Simulation summary

At the DFT-PBEsol level, BrClCuLi4N (Imm2) (+0.5% isotropic strain within the (010) plane) (remark: doubtful) shows an εs of 9. According to r2SCAN+D3(BJ), HInRbSb (P3m1) (remark: doubtful) has an εs of 11. According to DFT-PBEsol, Be4CsP3 (P4/mmm) (remark: doubtful) has an εs of 15. According to r2SCAN+D3(BJ), Al2As3B2P (Cm) (remark: doubtful) has an εs of 10. According to DFT-PBEsol, AsBeNa (P4/nmm) has an εs of 14. According to DFT-PBEsol, ordered Mg0.25Cd0.25Zn0.5Se0.25S0.75 (Cm) has an εs of 9. At the DFT-PBEsol level, Cs2O5S2 (P1) shows an εs of 6. According to DFT-PBEsol, F6GaRb3 (P-1) has an εs of 7. According to DFT-PBEsol, K3SbTe3 (R3m) (remark: doubtful) has an εs of 10. According to DFT (r2SCAN), CsLaSeTe (R3m) has an εs of 12. At the DFT (r2SCAN) level, MgNaO2Rb (C2/c) (under 5 GPa pressure) shows an εs of 9. At the DFT-PBEsol level, Sr2SiO4 (P21/m) (at 4 GPa) shows an εs of 15. At the DFT-PBEsol level, In2Se5 (I4/m) shows an εs of 22. According to DFT (r2SCAN), O7Si2SrZr (C2) ((001) in-plane biaxial strain of +2%, no out-of-plane cell relaxation) has an εs of 14. At the r2SCAN+D3(BJ)-ATM level, As2BaGeO8 (C2/m) (-3% isotropic strain within the (001) plane) shows an εs of 9. According to DFT-PBEsol, Sc2In2YN5 (C2/m) has an εs of 47.